First-principles data

gaseous Ru(OOH)Cl3 by PW6B95-D3(BJ)//ωB97X-D3(BJ) => ΔE(singlet → triplet) 15.9 kJ/mol
gaseous Ru(acac)2(NH2)2(CO), acac: acetylacetonate by r²SCAN-D4//ωB97X-D3(BJ) (remark: a species has a lower, rearranged form) => ΔE(singlet → triplet) 39.4 kJ/mol
gaseous Rh(CH3O)2Cl by r²SCAN-D4//ωB97X-D3(BJ) => ΔE(singlet → triplet) 10.2 kJ/mol
gaseous MoH2(EtCp)(HCOO) by r²SCAN-D4//ωB97X-D3(BJ) => ΔE(singlet → triplet) 1.6 kJ/mol
gaseous NiHCl2I by PW6B95-D3(BJ)//ωB97X-D3(BJ) (remark: spin-contaminated; a species has a lower, rearranged form) => ΔE(singlet → triplet) 0.9 kJ/mol
gaseous MoH2(EtCp)I by PBE0-D3(BJ)//ωB97X-D3(BJ) => ΔE(singlet → triplet) 28.8 kJ/mol